Crystal, Symmetry, System, Theory, Median group speed of heat-carrying modes in the direction of poorest heat conduction [km s⁻¹], Median lifetime of heat-carrying phonons along the direction of lowest thermal conductivity [ps]
AgNiF₃, "Cmcm, orthorhombic", at T = 300 K, r²SCAN+U, 1.5, 8.0
Nb₂Pd₃Se₈, "Pbam, orthorhombic", at T = 600 K, r2SCAN, 1.2, 37
Y2Te4O11, C2/c, at 600 K, r2SCAN, 1.6, 5.5
P₂S₇, "P1̄, triclinic", at T = 300 K, r²SCAN+rVV10, 1.2, 7.2